Calculations on the (Al_Si–B_Si) defect complex in N2OSi2 (space group Cmc2_1) (lowest-energy structure taken separately for each charge) with DFT-r2SCAN (remark: not checked against measurements) yield a relaxation volume ΔV_rel of the 0 charge state of -2.0 Å3.
With DD-r2SCAN, we obtain for the (Ca_Al–V_Al) defect complex in sapphire (Al2O3) (lowest-energy structure taken separately for each charge) (remark: not checked against measurements) a relaxation volume in charge state -2 with the Fermi level at the valence band maximum of 16.1 Å3, a relaxation volume ΔV_rel of the -2 charge state, Fermi energy at the conduction band edge of 0.0 Å3, a change in formation energy per unit tensile biaxial strain in the (001) plane for charge state -2 with the Fermi level at the valence band maximum of -479 meV/%, a lowest slope of formation energy vs. tensile strain among defect orientations, uniaxial stress along [100], charge -2, Fermi level at the valence band maximum of -255 meV/% and a formation energy change per unit tensile strain under [100] uniaxial stress, highest value over orientations, q = -2, E_F at the valence band maximum of -84 meV/%.
With DD-r2SCAN, we obtain for the (Si_Al–Zn_Al) defect complex in wurtzite AlN (lowest-energy structure taken separately for each charge) (remark: not checked against measurements) a relaxation volume ΔV_rel of the 0 charge state of 0.1 Å3, a rate of change of formation energy with (001) in-plane biaxial tensile strain at charge 0 of 8 meV/%, a strain derivative of the defect formation energy for uniaxial stress along [100] (tensile strain positive), charge state 0, minimum over defect orientations of -5 meV/% and a rate of change of the formation energy with uniaxial-stress tensile strain along [100], q = 0, highest value over orientations of 7 meV/%.
Calculations on the (Nb_Zr–V_O) defect complex in monoclinic O2Zr (space group P2_1/c) (lowest-energy structure taken separately for each charge) with DFT-r2SCAN (remark: not checked against measurements) yield a relaxation volume ΔV_rel of the 0 charge state of -3.5 Å3.
With DFT-HSE06, we obtain for the (F_O–Si_Y) defect complex in cubic O3Y2 (space group Ia-3) (lowest-energy structure taken separately for each charge) (remark: not checked against measurements) a relaxation volume in charge state -1 with the Fermi level at the valence band maximum of 6.4 Å3 and a relaxation volume ΔV_rel of the -1 charge state, Fermi energy at the conduction band edge of 1.7 Å3.
Calculations on Sn on In's site next to a vacancy of P in zinc-blende InP (space group F-43m) (in its lowest form at each charge) with DFT-HSE06 yield a relaxation volume ΔV_rel of the 0 charge state of -13.3 Å3, a minimum dE_f/dε over defect orientations for biaxial tensile strain in the (001) plane, charge state 0 of 9 meV/%, a biaxial strain coefficient of the defect formation energy ((001) plane, tensile positive), highest value over all orientations, charge state 0 of 142 meV/%, a strain derivative of the defect formation energy for uniaxial stress along [110] (tensile strain positive), charge state 0, minimum over defect orientations of -21 meV/% and a rate of change of the formation energy with uniaxial-stress tensile strain along [110], q = 0, highest value over orientations of 124 meV/%.
Calculations on the (Si_As–V_B) defect complex in cubic AsB (space group F-43m) (lowest-energy structure taken separately for each charge) with DD-r2SCAN (remark: not checked against measurements) yield a relaxation volume in charge state -2 with the Fermi level at the valence band maximum of -4.3 Å3, a relaxation volume ΔV_rel of the -2 charge state, Fermi energy at the conduction band edge of -2.2 Å3, a change in formation energy per unit tensile biaxial strain in the (001) plane for charge state -2 with the Fermi level at the valence band maximum of 59 meV/%, a lowest slope of formation energy vs. tensile strain among defect orientations, uniaxial stress along [110], charge -2, Fermi level at the valence band maximum of -37 meV/% and a formation energy change per unit tensile strain under [110] uniaxial stress, highest value over orientations, q = -2, E_F at the valence band maximum of 95 meV/%.
With DFT-HSE06, we obtain for the (Li_Zn–N_Se) defect complex in zinc-blende SeZn (lowest-energy structure taken separately for each charge) (remark: the pair may not be bound; not checked against measurements) a relaxation volume in charge state -2 with the Fermi level at the valence band maximum of -26.3 Å3, a relaxation volume ΔV_rel of the -2 charge state, Fermi energy at the conduction band edge of -49.4 Å3, a change in formation energy per unit tensile biaxial strain in the (001) plane for charge state -2 with the Fermi level at the valence band maximum of 87 meV/%, a lowest slope of formation energy vs. tensile strain among defect orientations, uniaxial stress along [110], charge -2, Fermi level at the valence band maximum of 38 meV/% and a formation energy change per unit tensile strain under [110] uniaxial stress, highest value over orientations, q = -2, E_F at the valence band maximum of 49 meV/%.
Calculations on the (Cd_Ga–Zn_Ga) defect complex in alpha-GaN (lowest-energy structure taken separately for each charge) with DFT-HSE06 (remark: not checked against measurements) yield a relaxation volume in charge state -1 with the Fermi level at the valence band maximum of 10.3 Å3, a relaxation volume ΔV_rel of the -1 charge state, Fermi energy at the conduction band edge of 4.2 Å3, a change in formation energy per unit tensile biaxial strain in the (001) plane for charge state -1 with the Fermi level at the valence band maximum of -136 meV/%, a lowest slope of formation energy vs. tensile strain among defect orientations, uniaxial stress along [100], charge -1, Fermi level at the valence band maximum of -74 meV/% and a formation energy change per unit tensile strain under [100] uniaxial stress, highest value over orientations, q = -1, E_F at the valence band maximum of -5 meV/%.
With DFT-HSE06, we obtain for the (Nb_Hf–V_Hf) defect complex in monoclinic HfO2 (space group P2_1/c) (lowest-energy structure taken separately for each charge) (remark: not checked against measurements) a relaxation volume in charge state -3 with the Fermi level at the valence band maximum of 4.1 Å3, a relaxation volume ΔV_rel of the -3 charge state, Fermi energy at the conduction band edge of 3.9 Å3, a change in formation energy per unit tensile biaxial strain in the (001) plane for charge state -3 with the Fermi level at the valence band maximum of -180 meV/% and a strain derivative of the defect formation energy under uniaxial tension along [100], charge state -3, Fermi level at the VBM of -149 meV/%.
Calculations on the (Mg_Ga–Te_P) defect complex in 3C-GaP (lowest-energy structure taken separately for each charge) with DFT-HSE06 (remark: not checked against measurements) yield a relaxation volume ΔV_rel of the 0 charge state of 21.1 Å3, a rate of change of formation energy with (001) in-plane biaxial tensile strain at charge 0 of -132 meV/%, a strain derivative of the defect formation energy for uniaxial stress along [110] (tensile strain positive), charge state 0, minimum over defect orientations of -74 meV/% and a rate of change of the formation energy with uniaxial-stress tensile strain along [110], q = 0, highest value over orientations of -55 meV/%.
With DD-r2SCAN, we obtain for the (Al_Ge–Sb_Ge) defect complex in alpha-Ge (lowest-energy structure taken separately for each charge) a relaxation volume ΔV_rel of the 0 charge state of 13.6 Å3, a rate of change of formation energy with (001) in-plane biaxial tensile strain at charge 0 of -82 meV/%, a strain derivative of the defect formation energy for uniaxial stress along [110] (tensile strain positive), charge state 0, minimum over defect orientations of -42 meV/% and a rate of change of the formation energy with uniaxial-stress tensile strain along [110], q = 0, highest value over orientations of -38 meV/%.
With DFT-r2SCAN, we obtain for the (N_O–Y_Zr) defect complex in ordered Hf0.5Zr0.5O2 (space group Pc) (atomically ordered alloy, global-minimum geometry for each charge state q) (remark: not checked against measurements) a relaxation volume ΔV_rel of the 0 charge state of 10.0 Å3, a rate of change of formation energy with (001) in-plane biaxial tensile strain at charge 0 of -136 meV/% and a formation energy change per unit tensile strain under [100] uniaxial stress, defect charge 0 of 42 meV/%.
Calculations on the (F_O–V_Al) defect complex in rhombohedral perovskite AlLaO3 (lowest-energy structure taken separately for each charge) with DFT-HSE06 (remark: rough, as the host's stress is far from linear; not checked against measurements) yield a relaxation volume in charge state -2 with the Fermi level at the valence band maximum of 7.4 Å3, a relaxation volume ΔV_rel of the -2 charge state, Fermi energy at the conduction band edge of 10.3 Å3, a change in formation energy per unit tensile biaxial strain in the (001) plane for charge state -2 with the Fermi level at the valence band maximum of -147 meV/%, a lowest slope of formation energy vs. tensile strain among defect orientations, uniaxial stress along [100], charge -2, Fermi level at the valence band maximum of -50 meV/% and a formation energy change per unit tensile strain under [100] uniaxial stress, highest value over orientations, q = -2, E_F at the valence band maximum of -17 meV/%.
Calculations on the (Mg_Si–N_O) defect complex in α-quartz O2Si (space group P3_221) (lowest-energy structure taken separately for each charge) with DD-r2SCAN (remark: not checked against measurements) yield a relaxation volume ΔV_rel of the 0 charge state of -13.1 Å3.
Calculations on interstitial Pd in zinc-blende GaAs (space group F-43m) (in the lowest form on its migration path) with DFT-PBEsol (remark: a rival form or path lies close; the same calculation in r2SCAN missed its lab check) yield a relaxation volume ΔV_rel of the 0 charge state of 13.9 Å3.
With DFT-r2SCAN, we obtain for interstitial F next to a vacancy of Cu in CuAl2 (space group I4/mcm) (remark: only metastable, as the same atoms are lower as a pair) a defect relaxation volume (192-site supercell) of 5.2 Å3, a minimum interatomic distance between the defect atom and Al of 1.81 angstrom and an offset of the F atom from the centre of the vacant lattice site of 1.48 angstrom.
Calculations on I_i in AlNi3 (space group Pm-3m) (another low site, I takes a site of Al and pushes that atom out, I next to 11 Ni, one Al atom moved from its own site to a site of Ni, host Ni displaced off the lattice sites, 0.32 Å from the nearest ideal Al site) with DFT-r2SCAN (remark: run without spin, though r2SCAN would give the crystal moments; rough, from a coarse k-mesh) yield a relaxation volume of 31.5 Å3.
Calculations on the (Mg_C–V_C) defect complex in C (space group Fd-3m) (lowest-energy structure taken separately for each charge) with DD-r2SCAN (remark: the spin is unsure) yield a relaxation volume ΔV_rel of the 0 charge state of 6.1 Å3, a rate of change of formation energy with (001) in-plane biaxial tensile strain at charge 0 of -318 meV/%, a strain derivative of the defect formation energy for uniaxial stress along [110] (tensile strain positive), charge state 0, minimum over defect orientations of -190 meV/% and a rate of change of the formation energy with uniaxial-stress tensile strain along [110], q = 0, highest value over orientations of -125 meV/%.
With DFT-r2SCAN, we obtain for P trapped at a vacancy of V in VSi2 (space group P6222) (P next to 8 Si and 4 V, one Si atom moved from its own site to a site of V) (remark: rough, from a coarse k-mesh) a relaxation volume of 2.8 Å3.
Calculations on the (B_Mg–Sc_Mg) defect complex in MgO (space group Fm-3m) (lowest-energy structure taken separately for each charge) with DD-r2SCAN (remark: not checked against measurements) yield a relaxation volume ΔV_rel of the 0 charge state of 10.6 Å3, a minimum dE_f/dε over defect orientations for biaxial tensile strain in the (001) plane, charge state 0 of -212 meV/%, a biaxial strain coefficient of the defect formation energy ((001) plane, tensile positive), highest value over all orientations, charge state 0 of -85 meV/%, a strain derivative of the defect formation energy for uniaxial stress along [110] (tensile strain positive), charge state 0, minimum over defect orientations of -181 meV/% and a rate of change of the formation energy with uniaxial-stress tensile strain along [110], q = 0, highest value over orientations of 18 meV/%.
Calculations on diffusion of interstitial Cl in Ti (space group P6_3/mmc) (highest-lying saddle configuration for diffusion in 3D, chlorine neighboured by 6 Ti, host titanium dislodged from lattice sites) with DFT-r2SCAN (remark: rough, from a coarse k-mesh) yield a relaxation volume of 20.1 Å3.
With DFT-r2SCAN, we obtain for the (Cl_S–V_Zn) defect complex in zinc-blende SZn (lowest-energy structure taken separately for each charge) (remark: not checked against measurements) a relaxation volume in charge state -1 with the Fermi level at the valence band maximum of -5.4 Å3, a relaxation volume ΔV_rel of the -1 charge state, Fermi energy at the conduction band edge of -14.8 Å3, a change in formation energy per unit tensile biaxial strain in the (001) plane for charge state -1 with the Fermi level at the valence band maximum of 21 meV/% and a strain derivative of the defect formation energy under uniaxial tension along [110], charge state -1, Fermi level at the VBM of 11 meV/%.
Calculations on P on Si's site near Si on Ni's site in NiSi (space group Pnma) with DFT-r2SCAN yield a defect relaxation volume (192-site supercell) of 6.2 Å3, a minimum interatomic distance between the defect atom and Ni of 2.19 angstrom and a Bader charge on the P point-defect atom of -0.67 e.
With DFT-r2SCAN, we obtain for interstitial O next to a vacancy of Al in Al3Ir (space group P63/mmc) (vacancy on the 4f Al site) (remark: the lattice has imaginary phonons in one or more functionals; a host atom left its site as it relaxed) a defect relaxation volume (192-site supercell) of 3.6 Å3, a minimum interatomic distance between the defect atom and Al of 1.85 angstrom, an offset of the O atom from the centre of the vacant lattice site of 2.01 angstrom and a Bader charge on the O point-defect atom of -1.89 e.
With DFT-r2SCAN, we obtain for interstitial H next to a vacancy of Cu in CuAl (space group C2/m) (vacancy on the 4i Cu site whose nearest neighbor is Al at 2.38 Å, cell with β = 125°) a defect relaxation volume (240-site supercell) of -4.3 Å3, a minimum interatomic distance between the defect atom and Al of 1.88 angstrom, an offset of the H atom from the centre of the vacant lattice site of 1.52 angstrom and a Bader charge on the H point-defect atom of -1.02 e.
With DFT-r2SCAN, we obtain for the (Y_La–V_O) defect complex in hexagonal La2O3 (lowest-energy structure taken separately for each charge) (remark: not checked against measurements) a relaxation volume in charge state +1 with the Fermi level at the valence band maximum of -2.1 Å3 and a relaxation volume ΔV_rel of the +1 charge state, Fermi energy at the conduction band edge of -1.8 Å3.
Calculations on the (N_O–V_O) defect complex in HfO4Si (space group I4_1/amd) (lowest-energy structure taken separately for each charge) with DFT-HSE06 (remark: not checked against measurements) yield a relaxation volume in charge state +2 with the Fermi level at the valence band maximum of 4.6 Å3 and a relaxation volume ΔV_rel of the +2 charge state, Fermi energy at the conduction band edge of 12.5 Å3.
With DFT-HSE06, we obtain for N on O's site next to a vacancy of O in ZrSiO4 (space group I41/amd) (in its lowest form at each charge) (remark: the spin is unsure; the pair may not be bound; not checked against measurements) a relaxation volume in charge state -3 with the Fermi level at the valence band maximum of 6.6 Å3, a relaxation volume ΔV_rel of the -3 charge state, Fermi energy at the conduction band edge of -6.6 Å3, a change in formation energy per unit tensile biaxial strain in the (001) plane for charge state -3 with the Fermi level at the valence band maximum of -28 meV/%, a lowest slope of formation energy vs. tensile strain among defect orientations, uniaxial stress along [100], charge -3, Fermi level at the valence band maximum of -18 meV/% and a formation energy change per unit tensile strain under [100] uniaxial stress, highest value over orientations, q = -3, E_F at the valence band maximum of -9 meV/%.
With DFT-HSE06, we obtain for Cl_i in cubic O3Sc2 (in the lowest-energy configuration along its migration path) (remark: a rival form or path lies close; not checked against measurements) a relaxation volume in charge state +1 with the Fermi level at the valence band maximum of 19.7 Å3 and a relaxation volume ΔV_rel of the +1 charge state, Fermi energy at the conduction band edge of 21.0 Å3.
With DFT-r2SCAN, we obtain for interstitial Ge in BN (space group F-43m) (in the lowest form on its migration path) (remark: a rival form or path lies close; not checked against measurements) a relaxation volume in charge state +2 with the Fermi level at the valence band maximum of 21.3 Å3 and a relaxation volume ΔV_rel of the +2 charge state, Fermi energy at the conduction band edge of 22.3 Å3.
With DFT-HSE06, we obtain for the (Mg_Ga–Si_Ga) defect complex in β-Ga2O3 (space group C2/m) (lowest-energy structure taken separately for each charge) (remark: not checked against measurements) a relaxation volume in charge state +1 with the Fermi level at the valence band maximum of -0.6 Å3 and a relaxation volume ΔV_rel of the +1 charge state, Fermi energy at the conduction band edge of 6.8 Å3.